Simulation summary

At the r2SCAN meta-GGA level, Sr2FeSbO6 (C2/m) shows a volume of 12.5 Å3/atom.
At the r2SCAN meta-GGA level, trigonal NaCdF3 (P-31c, No. 163) shows a volume of 14.8 Å3/atom.
According to r²SCANh, tetragonal BiTh2ON (I-4m2, No. 119) has a volume of 21.6 Å3/atom.
According to r²SCAN+D4, Mo2N2ICl5 (P-1) has a volume of 26.3 Å3/atom.